Simulation summary

## Sr3Ta2O8 (space group R-3m), at the lattice parameters of Ba3Ta2O8
PBEsol results
softest optical mode frequency at q = 0 (negative if unstable): -97.13 cm-1
⟨ε_∞⟩: 3.476
directionally averaged long-wavelength refractive index: 1.865
birefringence (n_e − n_o): 0.033